Calculated properties

PBE+D3(BJ) run on Sc2H3Br3 (space group R32) finished: bulk modulus = 52 GPa
DFT (PBE) run on germanium carbide (space group Fm-3m), constrained to the SiC lattice finished: bulk modulus = 427 GPa